DFT results

crystal, symmetry, functional, density [g/cc], average nearest-neighbor distance ⟨dNN⟩ [Å], unit cell dimension a [Å], cell length c [Å], average distance from the Ga site to its 4 nearest neighbors [Å]
Ga7As5Sb2, R3m, r2SCAN meta-GGA, 5.362, 2.484, 4.105, 70.41, 2.515